Computed values

* pseudomorphic Co on TiN(111), with a full layer of O in the places of the next N, 2 monolayers: r2SCAN+rVV10 (remark: an idealized termination) work function 3.86 eV, shortest distance from the first layer to substrate O 1.97 Å, Bader charge per atom of the first layer 0.26 e, magnitude of the top layer's Hirshfeld spin moment per atom 2.06 μB, top layer's d-band centre relative to the Fermi level -1.99 eV
* reaction MoCp(CO)2(NO)* → Mo(CO)2(NO)* + (Cp)* on Mo(110) precovered with 1.1 (Cp) per nm², surface cell area 1.75 nm²: harmonic transition-state theory on r2SCAN+rVV10//rev-vdW-DF2 (remark: the same calculation in rev-vdW-DF2 missed its lab check on clean surfaces' barriers; it may split as it lands; DFT didn't follow the whole path; may be too fast, as any rise to the separated fragments isn't counted) log10 of the forward rate constant in s⁻¹ (200 °C) -15.0, log10 of the forward rate constant in s⁻¹ (300 °C) -10.0, log10 of the forward rate constant in s⁻¹ (400 °C) -6.4
* hafnium silicate (space group No. 141), P$_{\mathrm{Si}}$–H$_{\mathrm{i}}$, most stable geometry for each charge state: hybrid DFT (HSE06) (remark: not checked against measurements) transition level above the valence band top at a hydrostatic volume change of -1.5% (0/-2) 6.093 eV, transition level above the valence band top at a hydrostatic volume change of +1.5% (0/-2) 5.936 eV, transition level above the valence band top at -2% biaxial strain in the (001) plane (0/-2) 6.029 eV, transition level above the valence band top at +2% biaxial strain in the (001) plane (0/-2) 5.984 eV, transition level above the valence band top at -1% strain under uniaxial stress along [100] in the most favourable orientation (0/-2) 6.021 eV, transition level above the valence band top at +1% strain under uniaxial stress along [100] in the most favourable orientation (0/-2) 6.008 eV
* La-substituted polar orthorhombic Hf$_{0.5}$Zr$_{0.5}$O$_2$ with La on 6.25% of cation sites and 1.56% of the O sites vacant to compensate it, Hf$_{15}$Zr$_{15}$La$_2$O$_{63}$ SQS (one configuration), (111) film strained biaxially by +2%, collective polarization reversal with role reversal of polar and spacer layers: DFT (r2SCAN) (remark: the same calculation in r2SCAN+rVV10 missed its lab check; real films switch at far lower fields) intrinsic coercive field from the path's steepest slope (forward) 6.1 MV/cm, intrinsic coercive field from the path's steepest slope (backward) 4.1 MV/cm
* Rh$_3$Li (space group No. 44), r2SCAN cell and atomic positions, with b > c > a: LAK ballistic conductance per area (across the (111) plane) 1.32 ×10¹⁵ S/m²
* one Mo atom adsorbed on two Co monolayers grown pseudomorphically on Cu(100): DFT-PBEsol (remark: functionals disagree on its spin; the added element's arrangement is assumed) energy change on exchange with a surface atom -0.503 eV
* antipolar Pbca phase of Hf$_{0.5}$Zr$_{0.5}$O$_2$ with Mg substituted on 3.12% of the cation sites and 1.56% of the O sites vacant for charge compensation, on a (111) polar-phase template at +1% epitaxial strain, in its own energetically favored orientation, one Zr$_{16}$Hf$_{15}$MgO$_{63}$ quasirandom configuration: r2SCAN+rVV10 volume per cation site 33.82 Å³, mean in-plane stress (positive if tensile) 5.1 GPa
* Cl substituting for Al at the RuAl(110)/Si-terminated 3C-SiC(111) coincidence interface, substitutional on Al (0.7 Å from the interface plane, one solute per 1.64 nm²), 13:20 commensurate cells, misorientation 16.1°, SiC strains 0.8% and -1.3%: DFT (r2SCAN) (remark: not checked against measurements; an idealized interface, with no sites tried inside the SiC; the host has moments that may be an artifact) segregation energy from a substitutional site in bulk RuAl (negative if bound) -1.63 eV